amorphous Si₃N₄ surface with 4.3 F/nm² and 4.3 NH/nm², etch step (*N)3SiF + HF(g) + NH3(g) → (*N)2SiF2 + *NH + NH3(g) (HF breaking the Si-N back bond, with NH3 as the proton's relay), cleavage of the 1.80 Å bond of the Si initially coordinated by F at 1.58 Å and N at 1.73, 1.77 and 1.80 Å, cell area 1.16 nm²
functional: r²SCAN+rVV10
remark: its edge-sharing tetrahedra may be unusually reactive; one patch of a glass that a learned potential made; one site of one small amorphous model; the surface is metastable, as it has a lower form
E_HOMO of the reacted slab (E_vac = 0, any gas product removed): -6.28 eV
vacuum-referenced energy of the slab's lowest unoccupied state after reaction and desorption of any volatile product: -2.10 eV
Δμ per cell along the outward normal (final minus initial surface, any gaseous product removed): -0.02 e Å